First-principles data

monoclinic Hf0.5Zr0.5O2, space group P21/c, +2% biaxial strain relative to the polar phase's (011) plane, lowest-energy orientation for this phase, one Hf16Zr16O64 SQS cell
functional: r2SCAN+rVV10
remark: not checked against measurements
energy referenced to the polar Pca21 film: 22.6 meV per formula unit

antipolar orthorhombic (Pbca) Hf0.5Zr0.5O2 with Sr on 3.12% of the cation sites and compensating vacancies on 1.56% of the O sites, clamped to the polar phase's (111) plane at -3% biaxial strain, in its own lowest orientation, one quasi-random Zr16Hf15SrO63 cell
functional: PBEsol
remark: not checked against measurements
energy referenced to the polar Pca21 film: -26.1 meV per formula unit

polar orthorhombic (Pca21) HfO2 with Gd on 6.25% of the cation sites and compensating vacancies on 1.56% of the O sites, clamped to the polar phase's (001) plane at -2% biaxial strain, in its own lowest orientation, one quasi-random Hf30Gd2O63 cell
functional: HSE06 on r2SCAN+rVV10 geometries
remark: not checked against measurements
energy referenced to the polar Pca21 film: -33.9 meV per formula unit

Ba-substituted m-phase Hf0.5Zr0.5O2 (P21/c) with a Ba cation fraction of 3.12% and a compensating O-vacancy fraction of 1.56%, +1% biaxial strain relative to the polar phase's (111) plane, lowest-energy orientation for this phase, one Zr16Hf15BaO63 SQS cell
functional: r2SCAN+rVV10
remark: not checked against measurements
energy referenced to the polar Pca21 film: 26.0 meV per formula unit

antipolar orthorhombic Pbca Hf0.5Zr0.5O2 with a lanthanum cation fraction of 12.5% and a compensating oxygen-vacancy concentration of 3.12% of O sites, 0% biaxial strain relative to the polar phase's (001) plane, lowest-energy orientation for this phase, one Hf14Zr14La4O62 SQS cell
functional: LDA
remark: not checked against measurements
energy referenced to the polar Pca21 film: 2.3 meV per formula unit

tetragonal (P42/nmc) Hf0.5Zr0.5O2 with Ba on 6.25% of the cation sites and compensating vacancies on 3.12% of the O sites, clamped to the polar phase's (001) plane at +2% biaxial strain, in its own lowest orientation, one quasi-random Hf15Zr15Ba2O62 cell
functional: r2SCAN+rVV10
remark: this method missed its lab check; the tetragonal cell is distorted, and is tetragonal only on average
energy referenced to the polar Pca21 film: 5.4 meV per formula unit